Simulation summary

r2SCAN+rVV10 predicts that the band of the Hf-O stretch of O bonded to C and Hf (one mode per cell) at the reacting site after the step Si-H* + Hf(MeCp)2Me(OMe) → Si-Hf(MeCp)2(OMe)* + CH4 on Si(100)-(2×1), with one H on each dimer atom (1.2 nm² cell) (remark: the product may have lower forms) has a harmonic wavenumber of 484 cm⁻¹ and a harmonic frequency ω of the deuterated analog (D for H) of 459 cm⁻¹.
HSE06 at r2SCAN's lattice predicts that a pair made of a Sc substitutional on Hf and an interstitial H atom (Sc_Hf–H_i) in HfO2 (Pca2_1) (charge 0, C1 symmetry, local vibrational mode: the 2nd highest of 3, a bend or wag of H across its bond to O) has a harmonic wavenumber of 914 cm⁻¹.
rev-vdW-DF2 gives the band of the torsion of OH bonded to Hf (the higher in wavenumber of 2 such; one mode per cell) at the reacting site before the step O-Hf(C5H5)(OH)2* + H2O → O-Hf(OH)3* + CpH (earlier: HfCp(NMe2)3 binds at O-H and loses NMe2 as HNMe2, then H2O replaces the grafted group's NMe2 with OH, releasing HNMe2 (twice)) on α-cristobalite SiO2(101) with a single-silanol density of 4.9 nm⁻² (in-plane cell area of 1.6 nm²) (remark: such values missed their lab check in r2SCAN+rVV10; less sure, as it couples to atoms that were held) a harmonic wavenumber of 505 cm⁻¹.
r2SCAN+rVV10 predicts that the band of the antisymmetric C-H stretch of CH3 bonded to three Mo (one mode per cell) at the reacting site after the step Pt(MeCp)Me3 → Pt(MeCp)Me2* + Me* on bare (110)-oriented Mo (in-plane cell area of 1.1 nm²) (remark: such values missed their lab check in r2SCAN+rVV10; other bonds also changed, which the equation doesn't show; the product may have lower forms) has a harmonic wavenumber of 2706 cm⁻¹, an anharmonic frequency (Morse estimate) of 2557 cm⁻¹ and a harmonic frequency ω of the deuterated analog (D for H) of 1992 cm⁻¹.
r²SCAN predicts that a pair made of a B substitutional on Ge and an interstitial O atom (B_Ge–O_i) in zincblende SiGe (an ordered alloy, charge -1, Cs symmetry, local vibrational mode: the highest of 11, shared by the defect's B and O) has a harmonic wavenumber of 1182 cm⁻¹, a harmonic wavenumber for a supercell of 64 lattice sites with single-k-point sampling of 1191 cm⁻¹, a ¹⁸O-labelled mode wavenumber in the harmonic approximation (label replacing the ¹⁶O of the defect) of 1135 cm⁻¹, a harmonic vibrational frequency with the defect's ¹¹B replaced by ¹⁰B of 1195 cm⁻¹ and a harmonic frequency with one ²⁸Si atom 1.59 Å from the defect's O replaced by ³⁰Si of 1179 cm⁻¹.